## SrAl2O4 in C2, +1.5% biaxial strain in the (010) plane, other dimensions held
PET-OMat-S (machine-learned potential) results
energy relative to the unstrained cell: 3.743 meV/atom
mean in-plane stress, positive in tension: 2.726 GPa

## Ge3Si7 in R3m, +0.75% biaxial strain in the (0001) plane
r²SCAN-L results
energy relative to the unstrained cell: 0.981 meV/atom
mean in-plane stress, positive in tension: 1.556 GPa

## AlN (aluminium nitride) in F-43m, under biaxial strain of +3% in the (001) plane
GGA-PBEsol results
energy relative to the unstrained cell: 14.33 meV/atom
mean in-plane stress, positive in tension: 7.040 GPa

## TiPd2 in I4/mmm, +2% uniaxial strain along [100]
LAK results
remark: doubtful
energy relative to the unstrained cell: -2.652 meV/atom

## Al2As3In5P4 in R3m, under biaxial strain of +1.6% in the (0001) plane
PET-OMAD-S+D3(BJ) (machine-learned potential) results
energy relative to the unstrained cell: 4.989 meV/atom
mean in-plane stress, positive in tension: 2.056 GPa

## AlAs2B3P2 in P3m1, under biaxial strain of +1% in the (0001) plane
HSEsol results
energy relative to the unstrained cell: 2.549 meV/atom
mean in-plane stress, positive in tension: 2.900 GPa

## Hf2N2S in Immm, -3.6% axial strain in the [010] direction
PET-OMat-S (machine-learned potential) results
energy relative to the unstrained cell: 13.85 meV/atom
uniaxial stress, positive in tension: -7.293 GPa

## As3Ga7N2P2 in R3m, (0001)-plane biaxial strain: +1.5%, cell clamped out of plane
HSE results
energy relative to the unstrained cell: 5.473 meV/atom
mean in-plane stress, positive in tension: 2.983 GPa

## BeCd2S4Zn in R3m, -2.4% axial strain in the [11-20] direction
GGA-PBEsol results
energy relative to the unstrained cell: 2.429 meV/atom
uniaxial stress, positive in tension: -1.595 GPa

## CdCl6Cs2Sr in Fm-3m, under biaxial strain of +0.8% in the (110) plane
PBEsol+D3 results
energy relative to the unstrained cell: 0.659 meV/atom
mean in-plane stress, positive in tension: 0.419 GPa

## rock salt zinc monoxide, -1.5% axial strain in the [111] direction
r²SCAN results
energy relative to the unstrained cell: 1.673 meV/atom
uniaxial stress, positive in tension: -3.642 GPa

## ZnCN2 (zinc carbodiimide) in I-42d, -1% axial strain in the [110] direction
PET-OMAD-S+D3(BJ) (machine-learned potential) results
energy relative to the unstrained cell: 0.201 meV/atom
uniaxial stress, positive in tension: -0.499 GPa

## Cu2GeS3TeZn in Cm, +3% shear deformation between [001] and [010]
GGA-PBEsol results
energy relative to the unstrained cell: 2.042 meV/atom
shear stress: 1.091 GPa

## AgCu5 in P4/mmm, +1.5% axial strain in the [110] direction
PET-OMAD-S (machine-learned potential) results
energy relative to the unstrained cell: 0.878 meV/atom
uniaxial stress, positive in tension: 1.475 GPa

## L12 Pd3Sn in Pm-3m, under biaxial strain of +0.75% in the (111) plane
DFT-LDA results
energy relative to the unstrained cell: 1.710 meV/atom
mean in-plane stress, positive in tension: 2.357 GPa

## Cd2PbRb2Se4 in C2/m, +3% axial strain in the [010] direction
GGA-PBEsol results
energy relative to the unstrained cell: 3.470 meV/atom
uniaxial stress, positive in tension: 1.214 GPa

## LiPSr in P-6m2, (11-20)-plane biaxial strain: +2.4%, cell clamped out of plane
GGA-PBEsol results
energy relative to the unstrained cell: 8.378 meV/atom
mean in-plane stress, positive in tension: 2.419 GPa

## Al3P2As in Imm2, -1.6% biaxial strain in the (001) plane
r²SCAN results
energy relative to the unstrained cell: 4.699 meV/atom
mean in-plane stress, positive in tension: -2.245 GPa

## Al2Ga3N4P in Cm, (010)-plane biaxial strain: +2%, cell clamped out of plane
GGA-PBEsol results
energy relative to the unstrained cell: 11.67 meV/atom
mean in-plane stress, positive in tension: 7.208 GPa

## B1 titanium(IV) carbide, +0.5% axial strain in the [110] direction
GFN1-xTB (tight binding) results
energy relative to the unstrained cell: 0.278 meV/atom
uniaxial stress, positive in tension: 1.783 GPa

## CsRbLiRhBr6 in P3m1, +3% biaxial strain in the (11-20) plane, other dimensions held
r²SCAN results
energy relative to the unstrained cell: 4.790 meV/atom
mean in-plane stress, positive in tension: 0.742 GPa

## ZrO2 in Pca21, -1% biaxial strain in the (010) plane
GGA-PBEsol results
energy relative to the unstrained cell: 2.717 meV/atom
mean in-plane stress, positive in tension: -3.916 GPa

## ordered Sn0.5Ge0.5O2 in I-4m2, under biaxial strain of -1.6% in the (001) plane
SG4 results
energy relative to the unstrained cell: 5.019 meV/atom
mean in-plane stress, positive in tension: -3.938 GPa

## ordered In0.5Ga0.5Sb in P-4m2, +3.6% shear deformation between [110] and [001]
GGA-PBEsol results
energy relative to the unstrained cell: 3.708 meV/atom
shear stress: 1.077 GPa